First-principles data

When Ca4ReN5 (space group I4) is calculated with DFT (r2SCAN), the electron density-of-states effective mass is 10 m0, the effective density of states in the conduction band at room temperature is 8.3e+20 cm^-3, the splitting between the lowest and second-lowest conduction bands is 0.59 eV, the effective mass of a hole (m*$_h$) is 4.5 m0, the DOS effective mass m*$_{DOS}$ (holes) is 9.0 m0 and the effective DOS N$_v$ (T = 300 K) is 6.8e+20 cm^-3.
We ran DFT (r2SCAN) on Rb$_2$KTiOF$_5$ (space group I4mm, tetragonal) and found that its electron density-of-states effective mass is 18 m0, its effective density of states in the conduction band at room temperature is 1.9e+21 cm^-3, its splitting between the lowest and second-lowest conduction bands is 0.69 eV, its effective mass of a hole (m*$_h$) is 11 m0, its DOS effective mass m*$_{DOS}$ (holes) is 15 m0 and its effective DOS N$_v$ (T = 300 K) is 1.4e+21 cm^-3.
When C$_8$H$_{12}$N$_8$O$_5$ (space group P-1, triclinic) is calculated with r²SCAN+rVV10, the electron density-of-states effective mass is 5.8 m0, the effective density of states in the conduction band at room temperature is 3.5e+20 cm^-3, the splitting between the lowest and second-lowest conduction bands is 0.04 eV, the effective mass of a hole (m*$_h$) is 11 m0, the DOS effective mass m*$_{DOS}$ (holes) is 9.9 m0 and the effective DOS N$_v$ (T = 300 K) is 7.8e+20 cm^-3.
When CsAg$_2$BrCl$_2$ (space group P2$_1$/m, monoclinic) is calculated with r²SCAN+rVV10, the electron density-of-states effective mass is 0.48 m0, the effective density of states in the conduction band at room temperature is 8.4e+18 cm^-3, the splitting between the lowest and second-lowest conduction bands is 2.32 eV, the effective mass of a hole (m*$_h$) is 3.1 m0, the DOS effective mass m*$_{DOS}$ (holes) is 5.6 m0 and the effective DOS N$_v$ (T = 300 K) is 3.3e+20 cm^-3.
We ran DFT (r2SCAN) on Tl$_2$AgIn$_3$F$_{12}$ (space group R-3m, rhombohedral) and found that its electron density-of-states effective mass is 6.4 m0, its effective density of states in the conduction band at room temperature is 4e+20 cm^-3, its splitting between the lowest and second-lowest conduction bands is 1.14 eV, its effective mass of a hole (m*$_h$) is 27 m0, its DOS effective mass m*$_{DOS}$ (holes) is 19 m0 and its effective DOS N$_v$ (T = 300 K) is 2e+21 cm^-3.
We ran r²SCAN+rVV10 on Ag$_{14}$Mg$_2$Te$_9$ (space group P-1, triclinic) and found that its electron density-of-states effective mass is 0.060 m0, its effective density of states in the conduction band at room temperature is 3.7e+17 cm^-3, its splitting between the lowest and second-lowest conduction bands is 0.81 eV, its effective mass of a hole (m*$_h$) is 0.42 m0, its DOS effective mass m*$_{DOS}$ (holes) is 0.75 m0 and its effective DOS N$_v$ (T = 300 K) is 1.6e+19 cm^-3.
When RbK2Al3F12 (space group R-3m) is calculated with DFT (r2SCAN), the electron density-of-states effective mass is 0.57 m0, the effective density of states in the conduction band at room temperature is 1.1e+19 cm^-3, the splitting between the lowest and second-lowest conduction bands is 2.54 eV, the effective mass of a hole (m*$_h$) is 12 m0, the DOS effective mass m*$_{DOS}$ (holes) is 19 m0 and the effective DOS N$_v$ (T = 300 K) is 2.1e+21 cm^-3.
We ran r²SCAN+rVV10 on Rb$_4$SiSe$_4$ (space group P4$_2$/nmc, tetragonal) and found that its electron density-of-states effective mass is 0.34 m0, its effective density of states in the conduction band at room temperature is 5e+18 cm^-3, its splitting between the lowest and second-lowest conduction bands is 0.33 eV, its effective mass of a hole (m*$_h$) is 8.4 m0, its DOS effective mass m*$_{DOS}$ (holes) is 10 m0 and its effective DOS N$_v$ (T = 300 K) is 8.4e+20 cm^-3.
We ran DFT (r2SCAN) on Sr$_2$InSbO$_6$ (space group C2/m, monoclinic) and found that its electron density-of-states effective mass is 0.35 m0, its effective density of states in the conduction band at room temperature is 5.1e+18 cm^-3, its splitting between the lowest and second-lowest conduction bands is 3.77 eV, its effective mass of a hole (m*$_h$) is 2.0 m0, its DOS effective mass m*$_{DOS}$ (holes) is 4.5 m0 and its effective DOS N$_v$ (T = 300 K) is 2.4e+20 cm^-3.
When KCaCd$_2$F$_8$ (space group Pmmm, orthorhombic) is calculated with DFT (r2SCAN), the electron density-of-states effective mass is 2.7 m0, the effective density of states in the conduction band at room temperature is 1.1e+20 cm^-3, the energy of the next same-spin conduction band above the lowest conduction band is 4.68 eV, the absolute energy difference between the majority- and minority-spin conduction band edges is 4.01 eV, the effective mass of a hole (m*$_h$) is 5.1 m0 and the DOS effective mass m*$_{DOS}$ (holes) is 8.0 m0.
We ran r²SCAN+rVV10 on C$_8$H$_8$BrNO (space group P-1, triclinic) and found that its electron density-of-states effective mass is 8.5 m0, its effective density of states in the conduction band at room temperature is 6.2e+20 cm^-3, its splitting between the lowest and second-lowest conduction bands is 0.00 eV, its effective mass of a hole (m*$_h$) is 24 m0, its DOS effective mass m*$_{DOS}$ (holes) is 12 m0 and its effective DOS N$_v$ (T = 300 K) is 1e+21 cm^-3.
When Cu$_2$ZnO$_4$ (space group I4$_1$/a, tetragonal) is calculated with DFT (r2SCAN), the electron density-of-states effective mass is 6.3 m0, the effective density of states in the conduction band at room temperature is 4e+20 cm^-3, the splitting between the lowest and second-lowest conduction bands is 0.13 eV, the effective mass of a hole (m*$_h$) is 2.8 m0, the DOS effective mass m*$_{DOS}$ (holes) is 3.8 m0 and the effective DOS N$_v$ (T = 300 K) is 1.8e+20 cm^-3.